Formula; Space group; System; Functional; DOS within ~0.4 eV of EF [states/eV per atom]
1T-platinum(IV) selenide; P-3m1, #164; neutral Se-on-Pt antisite, biaxial ε∥ = -1.5% on (0001), 27 atoms/cell; LDA; 0.267
tetragonal Cu2TlTe2; I4/mmm, #139; neutral Tl-on-Cu antisite, supercell size: 25 atoms; PBEsol; 0.375